Calculations on C₁₂H₁₆Br₂N₂Na₂O₇S₂ (C2) with r2SCAN+rVV10 yield a nearest neighbours (Na–O) of 2.37 Å.

With r²SCAN, we obtain for Cr3GeN (P-4m2) a mean Bader charge (Cr) of 0.90 e, a mean Bader charge (Ge) of -0.99 e and a mean Bader charge (N) of -1.72 e.

With r2SCAN+U, we obtain for NiTi(PO₄)₂ (P2₁/m) a mean Bader basin volume (Ni) of 9.3 Å³, a mean Bader basin volume (Ti) of 7.1 Å³, a mean Bader basin volume (P) of 2.8 Å³ and a mean Bader basin volume (O) of 14.4 Å³.

With r²SCAN, we obtain for K6CuF12 (R-3) a mean electron mass of 9.90 electron masses.

With r2SCAN+rVV10, we obtain for Rb₄MgAs₂ (R3̄m) a mean Bader charge (Rb) of 0.72 e, a mean Bader charge (Mg) of 1.29 e and a mean Bader charge (As) of -2.09 e.

With r²SCAN, we obtain for Nb₁₂Sn₃As (Pmmm) an interband ε2 (3 eV) of 21 and an interband ε2 (5 eV) of 9.4.

With r2SCAN+rVV10, we obtain for (ClO2)GeF5 (C2221) a field gradient Vzz (Ge) of -10.9 ×10²¹ V/m², a field gradient's asymmetry (Ge) of 0.22, a quadrupole coupling size (Ge) of 51.8 MHz and a highest NQR line (Ge) of 8.60 MHz.

With r²SCAN, we obtain for Ba₃Ge₄ (Cmmm) a mean Bader basin volume (Ba) of 30.2 Å³ and a mean Bader basin volume (Ge) of 32.6 Å³.

With r²SCAN, we obtain for ScNi2Ge (Cmcm) an electrons per atom (filled shells, Ge 4p) of 3.3 and a band centre from the Fermi level (filled shells, Ge 4p) of -3.87 eV.

Calculations on Mg2InVN4 (Pmn21) with r²SCAN yield a field gradient Vzz (Mg) of 0.50 ×10²¹ V/m², a field gradient's asymmetry (Mg) of 0.98, a quadrupole coupling size (Mg) of 2.42 MHz, a highest NQR line (Mg) of 0.642 MHz, a field gradient Vzz (In) of -3.43 ×10²¹ V/m² and a field gradient's asymmetry (In) of 0.91.

With r²SCAN, we obtain for TmRu₂Ge₂ (I4/mmm) a volume of 17.3 Å³ per atom.

Calculations on LaNiAl₅ (P4/mmm) with r²SCAN yield a quadrupole coupling size (Ni) of 5.93 MHz and a highest NQR line (Ni) of 2.97 MHz.

With r2SCAN+rVV10, we obtain for C₁₄H₂₀CoSi₂ (P2₁) a gap slope with pressure of -4.5 meV/GPa, a calculated gap slope with log volume of 0.05 eV, a calculated least direct gap slope with log volume of 0.05 eV and a hydrostatic bulk modulus of 10.5 GPa.

Calculations on Ni₉In₂Sb (P4/mmm) with r²SCAN yield a quadrupole coupling size (Sb) of 17.3 MHz and a highest NQR line (Sb) of 5.20 MHz.

Calculations on Cu₂PdGe (I4̄m2) with r²SCAN yield an interband ε2 (3 eV) of 9.7 and an interband ε2 (5 eV) of 8.1.

Calculations on LuNiAl (P6̄2m) with r²SCAN yield a resistivity times mean free path along worst axis of 17.6 ×10⁻¹⁶ Ω m².

With r²SCAN, we obtain for BaNi₂Ga₉ (P6/mmm) a mean Bader charge (Ba) of 1.24 e, a mean Bader charge (Ni) of -0.64 e and a mean Bader charge (Ga) of 0.00 e.

Calculations on CsNaThF₆ (P3̄) with r²SCAN yield a field gradient Vzz (Cs) of -3.97 ×10²¹ V/m², a field gradient's asymmetry (Cs) of 0.00, a quadrupole coupling size (Cs) of 0.329 MHz, a highest NQR line (Cs) of 0.070 MHz, a field gradient Vzz (Na) of 1.59 ×10²¹ V/m² and a field gradient's asymmetry (Na) of 0.00.

With HSE, we obtain for Cs₃SrCr₂Br₉ (P3̄m1) a sizes of the largest moments within atomic spheres (Cr) of 3.62 μB.

With r²SCAN, we obtain for UOS (P213) a nearest neighbours (U–O) of 2.23 Å and a nearest neighbours (U–S) of 2.82 Å.

With r2SCAN+U, we obtain for CaMg14TiO16 (Pmmm) a net moment of 0.00 μB per atom.

Calculations on LiAgTcF6 (P-31c) with r²SCAN yield a field gradient Vzz (Tc) of 2.15 ×10²¹ V/m², a field gradient's asymmetry (Tc) of 0.00, a quadrupole coupling size (Tc) of 6.69 MHz, a highest NQR line (Tc) of 1.12 MHz, a field gradient Vzz (F) of 10.4 ×10²¹ V/m² and a field gradient's asymmetry (F) of 0.33.

Calculations on CdGa₄As₄S (R3m) with r2SCAN shifted to the HSE06 gap yield a refractive index at 589 nm (across c) of 3.53 and a refractive index at 589 nm (along c) of 3.49.

Calculations on La₂Ir₃AuSb₄ (P4̄m2) with r²SCAN yield an electrons per atom (filled shells, Au 5d) of 9.6, a band centre from the Fermi level (filled shells, Au 5d) of -5.36 eV, an electrons per atom (filled shells, Sb 5s) of 1.5, a band centre from the Fermi level (filled shells, Sb 5s) of -10.37 eV, an electrons per atom (filled shells, Sb 5p) of 3.3 and a band centre from the Fermi level (filled shells, Sb 5p) of -4.17 eV.